crystal & symmetry & method & nearest-neighbour Cu–Se distance [angstrom] & nearest-neighbour Mn–Se distance [angstrom] & nearest-neighbour Ag–Se distance [angstrom] \\
\hline
AgCu$_2$MnSe$_4$ & I$\bar{4}$2m & DFT (r2SCAN) & 2.38 & 2.40 & 2.61 \\